compound  space group  system  method  remark  result
gas-phase dissociative ionization e⁻ + Se(OH)(OiPr) → Se(OH) + OiPr⁺ (rearranged) + 2 e⁻  -  -  r²SCAN-D4//ωB97X-D3(BJ)  not checked against measurements  thermochemical threshold energy at 0 K 8.04 eV
[NiF(H<sub>2</sub>O)<sub>5</sub>]⁺(aq) = [NiF(OH)(H<sub>2</sub>O)<sub>4</sub>](aq) + H⁺(aq)  -  -  r²SCAN-D4/SMD//B3LYP-D4 with 12 explicit outer waters  the same calculation in ωB97M-V/SMD missed its lab check; the method's mean absolute error on like measurements is 2.6 log units  pKa at 25 °C 8.9
ordered In<sub>0.75</sub>Al<sub>0.25</sub>As  P-43m, #215  chlorine replacing arsenic (ClAs), atomically ordered alloy  r²SCAN+rVV10  -  distance from the Cl atom to its nearest neighbour, Al (charge 0) 2.24 Å; displacement of the Cl atom from the lattice site (charge 0) 1.06 Å
silicon-doped tetragonal-phase ZrO<sub>2</sub> (P42/nmc), doping level 9.38% of cation sites  -  σ = 0, single SQS configuration, Zr<sub>29</sub>Si<sub>3</sub>O<sub>64</sub>  r2SCAN meta-GGA  not checked against measurements  shortest edge of the pseudocubic cell 5.053 Å; middle edge of the pseudocubic cell 5.058 Å; longest edge of the pseudocubic cell 5.265 Å
CuAu-type LiBi  -  -  RPBE  not checked against measurements  product ρλ of resistivity and mean free path (constant mean free path, along a) 8.96 ×10⁻¹⁶ Ω m²; product ρλ of resistivity and mean free path (constant mean free path, along c) 15.3 ×10⁻¹⁶ Ω m²; product ρλ of resistivity and mean free path (constant mean free path, averaged over directions) 10.4 ×10⁻¹⁶ Ω m²
the aqueous conversion of [Zr(H2PO4)(OH)(H2O)6]²⁺ (dodecahedral, singlet, ligand bound by 1 phosphoryl O, protonated at phosphoryl O ×2) to [Zr(H2PO4)(OH)(H2O)5]²⁺ (pentagonal bipyramidal, singlet, ligand bound by 1 phosphoryl O, protonated at phosphoryl O ×2)  -  balanced by liquid water; ligand, in any protonation state: phosphate  r²SCAN-D4/SMD//B3LYP-D4 with no outer waters  not checked against measurements  standard Gibbs energy change at 25 °C 4.3 kJ/mol
low-density a-InGaZnO<sub>4</sub> model with ρ = 5.53 g·cm⁻³  -  O atom (bonded to 2 In and 1 Zn; 2.84 Å from the defect) at interstitial H (charge +1; as a hydroxyl; nearest metals Ga at 2.3 Å, Zn at 2.6 Å, Zn at 2.7 Å, Ga at 2.9 Å and In at 3.1 Å)  HSE06 on r²SCAN geometries  such values missed their lab check; a learned potential made the glass  quadrupole coupling C_Q of ¹⁷O 5.10 MHz
Si(100)-(2×1):F with F–Si–Si–F dimers  -  surface Si atom (bonded to F and 2 Si, and to F of the adsorbate; 1.4 Å below the adsorbate-free surface's top heavy atom; one of 2 alike) beside reacted F2 (split into 2 × F (on Si)), areal coverage of 0.85 per square nanometer  r²SCAN ΔSCF on r²SCAN+rVV10 geometries  other products may be lower  core-level Si 2p3/2 binding energy (from the vacuum level of the adsorbate-free surface, calibrated to one measured line) 107.76 eV; core-level Si 2p3/2 binding-energy shift (relative to the substrate's own line) 2.21 eV; initial-state part of the Si 2p3/2 shift (relative to the substrate's own line) 1.27 eV; final-state (screening) part of the Si 2p3/2 shift (relative to the substrate's own line) 0.94 eV
Si–O bond scission in aqueous Si(OSiH<sub>3</sub>)<sub>3</sub>-OSiH<sub>3</sub>, a molecular model of SiO<sub>2</sub>, by H2O with the aid of H<sub>3</sub>PO<sub>4</sub>  -  adduct-free direct pathway, 1 M etchant, 3 added explicit waters  r²SCAN-D4/SMD//B3LYP-D4  this method missed its lab check  Gibbs energy of the reactant complex relative to the separated reactants (25 °C) 27.6 kJ/mol; Gibbs energy of the transition state relative to the separated reactants (Si-O forms, Si-O breaks and 4 H transfers, 25 °C) 83.0 kJ/mol; Gibbs energy of the product complex relative to the separated reactants (25 °C) 28.5 kJ/mol
amorphous HfO2 with 6.7 OH per nm²  -  reaction Si(nBu)(OH)3 → Si(nBu)(OH)2* + OH* (Si(nBu)(OH)3 = butyltrihydroxysilane), 1.19 nm² cell  r²SCAN+rVV10  one patch of a glass that a learned potential made; other bonds change too  Si-O distance at the transition state (a bond that the reaction forms) 1.71 Å; O-Hf distance at the transition state (a bond that the reaction forms) 2.12 Å; Si-O distance at the transition state (a bond that the reaction breaks) 2.28 Å; lower bound on the transition state's imaginary frequency 88 cm-1
beta-gallia  C2/m, #12  defect pair of carbon replacing oxygen and carbon replacing oxygen (CO–CO), charge -2, at a 3-fold site of O, Ci but nearly C2h symmetry, local vibrational mode: the 3rd highest of 3, shared by the defect's C and C  r2SCAN meta-GGA  its lab check passed, but had no case like this; may lie within the host's longitudinal optical band  harmonic wavenumber 826 cm-1
SiHF<sub>2</sub>* → SiHF* + F* on Ni/Si-terminated NiSi(111)  -  -  harmonic transition-state theory on rev-vdW-DF2  this method missed its lab check on barriers; the saddle has no imaginary mode on a rigid slab  log10 of the forward rate constant in s⁻¹ (200 °C) 6.7; log10 of the forward rate constant in s⁻¹ (300 °C) 7.7; log10 of the forward rate constant in s⁻¹ (400 °C) 8.3; log10 of the backward rate constant in s⁻¹ (300 °C, per site at unit coverages) 4.6
amorphous indium gallium zinc oxide with an atomic ratio of In:Ga:Zn = 2:2:1  -  Ga atom (bonded to 5 O; 2.53 Å from the defect) at interstitial H (charge +1; as a hydroxyl; nearest metals Ga at 2.2 Å, Ga at 2.5 Å, Ga at 2.7 Å, In at 2.8 Å and Ga at 3.3 Å)  r2SCAN meta-GGA  such values missed their lab check; a learned potential made the glass; the sign means little, as η is near 1  quadrupole coupling C_Q of ⁷¹Ga 11.3 MHz; field-gradient asymmetry η 0.95
otherwise clean Si(001)-2×1, with one P atom in the nearest like top site that isn't bonded to the site  -  reaction SiH2* → SiH* + H* (decomposition of an adsorbed fragment; the group's H moves to a surface Si atom that is two bonds from its site) bridging the two atoms of one dimer (Si and Si), 2.36 nm² cell  RPBE//r²SCAN+rVV10  not checked against measurements  reaction energy -0.11 eV
IrH(PF<sub>3</sub>)<sub>2</sub> dissociation into IrH(PF<sub>3</sub>) and PF<sub>3</sub> on the Si-terminated (011) surface of IrSi (lattice axes b < a < c)  -  -  r²SCAN+rVV10//rev-vdW-DF2  this method puts whole depositions too far uphill  reaction energy (each species adsorbed separately) 0.22 eV
monoclinic ZrO<sub>2</sub>(-111) with a bridging hydroxyl coverage of 4.5 OH/nm²  -  reaction O-H* + O-Zr(NMe2)3* → (O)2Zr(NMe2)2* + HNMe2 (later ligand exchange; following O-H* + Zr(NMe2)4 → O-Zr(NMe2)3* + HNMe2; the grafted Zr is bonded to two O of the surface), 1.33 nm² slab cell  r²SCAN+rVV10  -  zero-point correction to the activation barrier -0.13 eV
α-cristobalite SiO<sub>2</sub>(101) with single silanols (one OH per surface Si) at 4.9 per nm²  -  reaction O-Mo(NtBu)2(NMe2)* + H2O → O-Mo(NtBu)2(OH)* + HNMe2 (co-reactant's ligand exchange; following O-H* + Mo(NtBu)2(NMe2)2 → O-Mo(NtBu)2(NMe2)* + HNMe2; the grafted Mo is bonded to one O of the surface), 1.63 nm² slab cell  transition-state theory on HSE06-D3(BJ)//r²SCAN+rVV10  r2SCAN+rVV10 missed its lab check on barriers; the products lie above the transition state  log10 of the rate of crossing the barrier in s⁻¹ (from the gas at 1 Torr, per free site, 100 °C) 2.8; log10 of the rate of crossing the barrier in s⁻¹ (from the gas at 1 Torr, per free site, 200 °C) 2.4; log10 of the rate of crossing the barrier in s⁻¹ (from the gas at 1 Torr, per free site, 300 °C) 2.2; log10 of the rate of crossing the barrier in s⁻¹ (from the gas at 1 Torr, per free site, 400 °C) 2.1; log10 of the rate constant of crossing the barrier in s⁻¹ (from the adsorbed state, 100 °C) 4.8; log10 of the rate constant of crossing the barrier in s⁻¹ (from the adsorbed state, 200 °C) 6.3
one Bi atom on substrate-free monolayer 1H-MoS<sub>2</sub> with an isolated O_S point defect in the top S sublayer  -  in its adsorbed configuration, reached from the upper face  r²SCAN+rVV10  this method missed its lab check  height above the sheet's mid-plane 3.95 Å
amorphous indium gallium zinc oxide with an atomic ratio of In:Ga:Zn = 1:2:1  -  O atom (of a hydroxyl; neighbours Ga at 1.90 Å (which has 4 O), Ga at 1.97 Å (5 O); H at 0.971 Å; 0.97 Å from the defect) at interstitial H (charge +1; as a hydroxyl; nearest metals Ga at 2.4 Å, Ga at 2.4 Å, Zn at 2.4 Å, Ga at 2.7 Å and Zn at 2.8 Å), broadening = 1 eV, energy calibrated to expt. ZnO peak  r²SCAN with half a core hole  not checked against measurements; a learned potential made the glass  peak cross-section of the O K-edge absorption (the only peak) 1.36 Mb
Mo thermal ALD on Mo(110) with MoOCl<sub>3</sub> as the precursor and B<sub>2</sub>H<sub>6</sub> as the co-reactant  -  doses: 10 Pa for 2 s then 100 Pa for 10 s, with 5 s purges  a mean-field microkinetic model on r²SCAN+rVV10//rev-vdW-DF2 (worse than guessing on published processes)  this model missed its lab check; no growth of Mo, with solid B favoured; that may be false, as this functional puts deposition too far uphill  net Mo growth per cycle (300 °C) 0.00 atoms/nm²; net Mo growth per cycle (400 °C) 0.00 atoms/nm²
a 6-atom Rh cluster on monolayer 1T-SnS2  -  lowest form found, unreacted with the surface  r²SCAN+rVV10  this method missed its lab check; a larger cell may hold a lower, longer shape; rests on an intact structure that is metastable against reacting with the surface  binding energy per atom against isolated adatoms (positive if bound) -0.24 eV; energy per atom relative to the bulk metal 1.38 eV; binding energy per atom against free atoms (positive if bound) 4.40 eV; energy to split into adsorbed clusters of 4 and 2 atoms 1.55 eV; energy to split into adsorbed clusters of 3 and 3 atoms 1.60 eV
Ru(0001), with a quarter layer of O in hcp hollows (2×2)  -  surface Ru atom (bonded to 9 Ru, and to C of the adsorbate; 1.1 Å below the adsorbate-free surface's top heavy atom) beside reacted CF2 (split into CF (on Ru) and F (on Ru)), coverage 0.99 per nm²  r²SCAN ΔSCF on r²SCAN+rVV10 geometries  its lab check passed, but had no case like this; other products may be lower  core-level Ru 3d5/2 binding energy (from the Fermi level, calibrated to one measured line) 279.62 eV; core-level Ru 3d5/2 binding-energy shift (relative to the substrate's own line) -0.38 eV; initial-state part of the Ru 3d5/2 shift (relative to the substrate's own line) -0.33 eV; final-state (screening) part of the Ru 3d5/2 shift (relative to the substrate's own line) -0.05 eV
c-indium sesquioxide  -  defect pair of magnesium replacing indium and a vacancy on the oxygen sublattice (MgIn–VO), charge +2, spin 1/2, on the In site with 6 O at a mean 2.19 Å, about C1 symmetry, nucleus: In with 6 O at 2.17 to 2.19 Å, 3.68 Å from the atom with the most spin  HSE06 hybrid DFT  -  quadrupole coupling eQVzz/h of ¹¹⁵In 150 MHz; field-gradient asymmetry η 0.05; net spin on the atom (in its Voronoi cell) -0.003 electrons; net s spin on the atom (in its PAW sphere) -0.002 electrons; net p spin on the atom (in its PAW sphere) -0.002 electrons
disilicon dinitride oxide  Cmc2<sub>1</sub>, #36  phosphorus replacing nitrogen (PN)  DD-RSH-CAM  -  distance from the P atom to its nearest neighbour, Si (charge -2) 2.09 Å; displacement of the P atom from the lattice site (charge -2) 2.27 Å